Computed values

r2SCAN on r2SCAN+rVV10 geometries run on 2H-MoTe2 (P63/mmc) with C on 2.08% of the Te sites (5.4×10²⁰ cm⁻³), bulk layered crystal, periodic array of neutral dopants, at the undoped r2SCAN+rVV10 lattice, no spin-orbit coupling (remark: not checked against measurements) finished: computed band gap of the undoped host = 0.878 eV
HSE06 on r2SCAN geometries run on Si3Ge (P-4m2) with S on 2.08% of the Si sites (7.5×10²⁰ cm⁻³), ordered alloy, periodic array of neutral dopants, site beside 2 Si and 2 Ge, at the undoped r2SCAN lattice, site symmetry mm2, no spin-orbit coupling (remark: not checked against measurements) finished: computed band gap of the undoped host = 0.908 eV
LAK on r2SCAN geometries run on 4H-SiC (space group P6₃mc) in which Tl replaces 6.25% of the C atoms (3.0×10²¹ cm⁻³), neutral impurity under periodic boundary conditions, hexagonal-layer site surrounded by 4 Si, site-symmetry group 3m, cell held at the undoped r2SCAN lattice, without spin-orbit coupling (remark: not checked against measurements) finished: computed band gap of the undoped host = 3.008 eV
HSE06 on r2SCAN geometries run on 4H-SiC (P63mc) with Cd on 1.56% of the C sites (7.6×10²⁰ cm⁻³), periodic array of neutral dopants, site beside 4 Si (hexagonal), at the undoped r2SCAN lattice, site symmetry 3m, no spin-orbit coupling (remark: not checked against measurements) finished: computed band gap of the undoped host = 3.136 eV
DFT (r2SCAN) run on ZnTe (F-43m) with 6.25% of the Zn atoms replaced by Al (1.1×10²¹ cm⁻³), neutral dopants in a periodic supercell, lattice constants fixed at the undoped r2SCAN+rVV10 values, without SOC (remark: not checked against measurements) finished: computed band gap of the undoped host = 1.860 eV
HSE06 on r2SCAN geometries run on Zr_Ti-doped cubic SrTiO3 (Pm-3m) at 6.25% Ti-site occupancy (1.0×10^21 cm^-3), regularly spaced neutral dopants, constrained to the pristine r2SCAN cell, no SO coupling (remark: not checked against measurements) finished: computed band gap of the undoped host = 3.306 eV
HSE06 on r2SCAN+rVV10 geometries run on W-site-doped 2H-WS2 (P63/mmc) with an atomic ratio Zr/(W + Zr) of 4.17% (7.7×10²⁰ cm⁻³), bulk layered material, ordered neutral dopants, lattice constants fixed at pristine r2SCAN+rVV10 values, SOC neglected (remark: not checked against measurements) finished: computed band gap of the undoped host = 1.576 eV, computed gap between the doped cell's filled and empty bands (at the sampled k-points) = 0.260 eV
DFT (r2SCAN) run on β-Ga2O3 (C2/m) with S on 1.11% of the O sites (6.3×10²⁰ cm⁻³), periodic array of neutral dopants, site beside 3 Ga (1 of them tetrahedral), at the undoped r2SCAN lattice, no spin-orbit coupling (remark: not checked against measurements) finished: computed band gap of the undoped host = 2.964 eV